First-principles data

- bare Pt(111), surface Pt atom (bonded to 9 Pt, and to C of the adsorbate; 0.2 Å above the adsorbate-free surface's top heavy atom; one of 3 alike) beside intact adsorbed Mo(CO)6, coverage 0.94 per nm²: RPBE ΔSCF on r²SCAN+rVV10 geometries (remark: its lab check passed, but had no case like this; at best metastable, as a reacted form is lower) Pt 4f7/2 core-level binding energy relative to E_F (calibrated against one experimental peak) 71.75 eV, ΔE_B(Pt 4f7/2) relative to the substrate line 0.68 eV
- bare NiAl(110), Pt atom (in a molecule with no bond to the surface; bonded to 8 C) of intact adsorbed Pt(MeCp)Me3, coverage 1.08 per nm²: PBEsol ΔSCF on r²SCAN+rVV10 geometries (remark: its lab check passed, but had no case like this; its calibration, in a metal, may not carry over; a charge-transfer final state, so the main line may lie higher; less sure for a transition metal in a compound) Pt 4f7/2 core-level binding energy relative to E_F (calibrated against one experimental peak) 73.18 eV